compound & system & method & remark & result \\
\hline
bare ruthenium(0001) & reaction AlH3(NMe3) → AlH2(NMe3)* + H* (AlH3(NMe3) = trihydrido(trimethylamine)aluminium), lateral cell area: 1.01 nm² & rev-vdW-DF2//r²SCAN+rVV10 & not checked against measurements & reaction energy (from the separated reactants to the adsorbed products) -4.09 eV \\
surface reaction MoF$_5$(ads) + B(ads) → MoF$_4$(ads) + BF(ads) on Mo(110) bearing 23.2 preadsorbed B per nm² & simulation cell of 1.12 nm² in the surface plane & rev-vdW-DF2 & this method puts whole depositions too far uphill; a ligand has nearly left the adsorbed molecule; an adsorbed state may be short-lived & reaction energy (each species adsorbed separately) -1.24 eV \\